DFT results

Task: estimate the r2SCAN meta-GGA result for rhombohedral Sc2ZnSnO6 [R3, rhombohedral] (uniaxial strain ∥ [0001]: -2%).
Answer: volume per atom 11.5 Å^3/atom

Task: estimate the DFT (PBEsol) result for monoclinic HgBe3S2Te2 [Cm, monoclinic].
Answer: volume per atom 20.7 Å^3/atom

Task: estimate the MACE-MPA-0 (machine-learned potential) result for cubic YTiAl4 [F-43m, cubic].
Answer: volume per atom 18.1 Å^3/atom

Task: estimate the r2SCAN meta-GGA result for hexagonal Ag2GaAlO4 [P-6m2, hexagonal].
Answer: volume per atom 11.5 Å^3/atom